Crystal & Symmetry & Functional & Remark & ΔE$_{mix}$ vs. Fm-3m BaO and Fm-3m CaO [meV per atom] \\
\hline
BaCa3O4 & Pm-3m & r2SCAN+rVV10 & doubtful: it includes the strain energy of another functional's geometry & 181.2 \\